Formula	Symmetry	Theory	Remark	Result
monoclinic CuAl(001)/tetragonal HgCdTe2(001) [zincblende (100)]	-	r2SCAN+rVV10	this method failed a lab check: work of separation	work of separation 0.926 J m-2
cubic calcium(111)/orthorhombic LaRh(010)	-	r2SCAN+rVV10	-	work of separation 1.16 J m-2; closest atomic contact across the interface 3.05 Å; contact potential Vc 0.249 eV
alumina–AuCu interface	-	r²SCAN	a learned potential made the glass; this method failed a lab check: effective work function on HfO₂	effective work function 4.60 eV
hexagonal Nb3Se4(10-10)/rhombohedral arsenic(0001)	-	r2SCAN+rVV10	-	work of separation 0.922 J m-2; closest atomic contact across the interface 2.62 Å; contact potential Vc -0.843 eV
face-centered cubic platinum(100)/rhombohedral trinickel diselenide (10-11)	-	r2SCAN+rVV10	-	work of separation 2.49 J m-2; closest atomic contact across the interface 2.38 Å; contact potential Vc 1.20 eV
Cmcm ZrSi2(010) on P-3c1 Mg4Nb2O9(0001)	-	r2SCAN+rVV10	-	closest atomic contact across the interface 2.40 Å; dipole-induced potential shift at the interface 2.24 eV
orthorhombic rhodium(III) sulfide (100)/cubic zinc telluride (100) heterostructure	-	r2SCAN+rVV10 with HSE06 band edges	-	valence band lineup (Rh2S3 measured from ZnTe) -0.00552 eV; conduction band lineup (Rh2S3 measured from ZnTe) -0.894 eV
Nb5Te4	I4/m	r²SCAN	-	incompressibility 81 GPa
tetragonal titanium aluminide (110)/cubic antiperovskite K3OI(100)	-	r2SCAN+rVV10	this method failed a lab check: work of separation	work of separation 1.41 J m-2
D8m pentatungsten trisilicide (100)/α-Ta(110)	-	r2SCAN+rVV10	-	work of separation 3.66 J m-2; closest atomic contact across the interface 2.49 Å; contact potential Vc -0.646 eV
cubic cesium chloride (110)/monoclinic gallium oxide (100)	-	r2SCAN+rVV10	-	work of separation 0.572 J m-2; closest atomic contact across the interface 2.58 Å; dipole-induced potential shift at the interface -1.29 eV
rhombohedral sodium lutetium sulfide (10-14)/tetragonal copper gallium sulfide (110)	-	r2SCAN+rVV10	-	work of separation 0.676 J m-2; closest atomic contact across the interface 2.35 Å; dipole-induced potential shift at the interface -1.54 eV